When CrNi₃Rh₄ (space group Pmma) is calculated with DFT-r2SCAN, the formation enthalpy is -0.02 eV/atom.
We ran DFT-r2SCAN on V₂MnRh₃ (space group Cmmm) and found that its formation enthalpy is -0.44 eV/atom.
We ran r2SCAN+rVV10 on AcHIBr (space group R3m) and found that its formation enthalpy is -1.69 eV/atom.
When Sm(NO₃)₃·6H₂O (space group P-1) is calculated with r2SCAN+rVV10, the formation enthalpy is -1.10 eV/atom. In experiments on it, the formation enthalpy is -3065 kJ/mol for Sm(NO3)3(H2O)6 (hexahydrate).